| compound | space group | theory | shortest distance between non-H atoms [Å] |
|---|---|---|---|
| Sn3GeSi2 | Cm | r2SCAN meta-GGA | 2.409 |
| Ge3Si2Sn | No. 12 | r2SCAN meta-GGA | 2.356 |
| Ge2Si3 | No. 15 | HSE06 hybrid DFT | 2.349 |